First-principles data

DFT (r2SCAN) predicts that the (101) surface of LaNbO4 (space group I41/a) (14.6 Å film) has an ionization potential of 5.5 eV.